Calculated properties

At the r2SCAN+U level, Co5RhO8 (R-3m) shows an elastic stiffness C11 of 316 GPa, an elastic stiffness C12 of 138 GPa, an elastic stiffness C13 of 150 GPa, an elastic stiffness C33 of 372 GPa, an elastic stiffness C44 of 71.6 GPa and an elastic stiffness C14 of 20.2 GPa.